DFT results

Formula, Case, Method, Remark, Initial-state ΔBE(O 1s) vs. the O mean in the defect-free film [eV], Initial-state chemical shift of the O 1s XPS binding energy from the same atom's defect-free value [eV]
InGaZnO4 with an amorphous structure, "O atom (bonded to 2 In and 2 Zn; 2.86 Å from the defect) at an O vacancy holding one H (charge +1; as H on metal; the missing O was bonded to 1 In, 1 Ga and 2 Zn; nearest metals Zn at 2.1 Å, Ga at 2.1 Å, In at 2.1 Å, Zn at 2.3 Å and Zn at 3.3 Å)", r²SCAN, "not checked against measurements; a learned potential made the glass; without the cell's charged background, about 0.2 eV higher per unit of positive charge; with the core hole its sign may differ", 0.51, 0.06